| formula | symmetry | system | functional | remark | result |
|---|---|---|---|---|---|
| MoIr2Co | I4/mmm | (100) surface, 3.8 Å film | r2SCAN | - | density of states N(E) averaged over approximately E<sub>F</sub> ± 0.2 eV 1.009 states/eV per atom; maximum atom-resolved spin moment 2.070 μ_B |
| FePd<sub>3</sub> | R-3m | (11-20) facet, 8.2-Å-thick slab | PBEsol | - | density of states N(E) averaged over approximately E<sub>F</sub> ± 0.2 eV 1.105 states/eV per atom; spin polarization near the Fermi level -29.58 %; maximum atom-resolved spin moment 3.167 μ_B |
| CaRhBi<sub>2</sub> | P4/nmm | - | SCAN+rVV10 | - | density of states N(E) averaged over approximately E<sub>F</sub> ± 0.2 eV 0.679 states/eV per atom |
| RuNiCuAl<sub>2</sub> | I4mm | - | PBEsol | - | density of states N(E) averaged over approximately E<sub>F</sub> ± 0.2 eV 0.443 states/eV per atom |
| CoPt<sub>5</sub> | P4/mmm | (101) facet, 10.6-Å-thick slab | HSE06 | - | density of states N(E) averaged over approximately E<sub>F</sub> ± 0.2 eV 0.500 states/eV per atom; spin polarization near the Fermi level -23.17 %; maximum atom-resolved spin moment 2.441 μ_B |
| Co<sub>3</sub>PdNi | Cmcm | - | LDA (VWN) | - | density of states N(E) averaged over approximately E<sub>F</sub> ± 0.2 eV 0.916 states/eV per atom; spin polarization near the Fermi level -65.04 %; maximum atom-resolved spin moment 1.766 μ_B |
| Pt<sub>4</sub>NiCu<sub>5</sub> | - | (100) surface slab, with a thickness of about 13 Å, orientation given in the ordered crystal's own axes | MS-B86bl | - | density of states N(E) averaged over approximately E<sub>F</sub> ± 0.2 eV 0.608 states/eV per atom; spin polarization near the Fermi level -17.53 %; maximum atom-resolved spin moment 1.010 μ_B |
| Zr<sub>2</sub>FeIn | - | (110) surface slab, ~9 Å thick, indexed on the ordered crystal's axes, outermost In replaced by Sn | HSE06 | - | density of states N(E) averaged over approximately E<sub>F</sub> ± 0.2 eV 0.522 states/eV per atom |
| U<sub>2</sub>Co<sub>2</sub>Al | P4/mbm | (100) facet, 7.0-Å-thick slab | PBEsol | - | density of states N(E) averaged over approximately E<sub>F</sub> ± 0.2 eV 2.080 states/eV per atom; spin polarization near the Fermi level 48.46 %; maximum atom-resolved spin moment 1.775 μ_B |
| Ti<sub>3</sub>C<sub>2</sub>O | C2/m | (010) facet, 9.1-Å-thick slab | PBEsol | - | density of states N(E) averaged over approximately E<sub>F</sub> ± 0.2 eV 0.489 states/eV per atom |
| SrMgAg | - | (100) surface slab, with a thickness of about 9 Å, orientation given in the ordered crystal's own axes | r2SCAN | - | density of states N(E) averaged over approximately E<sub>F</sub> ± 0.2 eV 0.541 states/eV per atom |
| TiIrAu | C2/m | (100) facet, 8.7-Å-thick slab | optB88-vdW | - | density of states N(E) averaged over approximately E<sub>F</sub> ± 0.2 eV 1.031 states/eV per atom |
| CsSnSb | C2/m | - | vdW-DF3-opt1 | - | density of states N(E) averaged over approximately E<sub>F</sub> ± 0.2 eV 0.143 states/eV per atom |
| CsRh<sub>2</sub>As<sub>2</sub> | I4/mmm | - | TM | - | density of states N(E) averaged over approximately E<sub>F</sub> ± 0.2 eV 0.318 states/eV per atom |
| Zr<sub>4</sub>SnC<sub>2</sub>Sb | P-6m2 | - | r2SCAN+SOC | - | density of states N(E) averaged over approximately E<sub>F</sub> ± 0.2 eV 0.479 states/eV per atom |
| La<sub>5</sub>NS<sub>4</sub> | I4/mmm | (110) facet, 5.7-Å-thick slab | PBEsol | - | density of states N(E) averaged over approximately E<sub>F</sub> ± 0.2 eV 0.490 states/eV per atom |
| WRuNi<sub>2</sub> | I-4m2 | (100) facet, 5.5-Å-thick slab | PBEsol | - | density of states N(E) averaged over approximately E<sub>F</sub> ± 0.2 eV 1.280 states/eV per atom |
| ZrIrSi | Pnma | (100) facet, 6.5-Å-thick slab | PBEsol | - | density of states N(E) averaged over approximately E<sub>F</sub> ± 0.2 eV 0.774 states/eV per atom |
| hexagonal UPt<sub>3</sub> | - | (10-10) facet, 9.8-Å-thick slab | r2SCAN | doubtful: the cell isn't fully relaxed | density of states N(E) averaged over approximately E<sub>F</sub> ± 0.2 eV 0.883 states/eV per atom; spin polarization near the Fermi level 47.19 %; maximum atom-resolved spin moment 2.149 μ_B |
| Mg<sub>3</sub>La<sub>4</sub>Co<sub>2</sub> | P2/m | (110) facet, 6.6-Å-thick slab | PBEsol | - | density of states N(E) averaged over approximately E<sub>F</sub> ± 0.2 eV 0.956 states/eV per atom |
| FeCo<sub>5</sub>Pd | R3m | (11-20) facet, 5.1-Å-thick slab | r2SCAN | - | density of states N(E) averaged over approximately E<sub>F</sub> ± 0.2 eV 0.808 states/eV per atom; spin polarization near the Fermi level -58.16 %; maximum atom-resolved spin moment 3.101 μ_B |
| MgTiNi | P4/nmm | - | HSE06 | - | density of states N(E) averaged over approximately E<sub>F</sub> ± 0.2 eV 0.577 states/eV per atom |
| TiSiNbGe<sub>3</sub> | C2 | - | rVV10 | - | density of states N(E) averaged over approximately E<sub>F</sub> ± 0.2 eV 0.333 states/eV per atom |
| Ag<sub>8</sub>Al | I4/mmm | (001) facet, 6.1-Å-thick slab | optB88-vdW | doubtful: the k-mesh, or the interpolation on it, may be too coarse | density of states N(E) averaged over approximately E<sub>F</sub> ± 0.2 eV 0.299 states/eV per atom |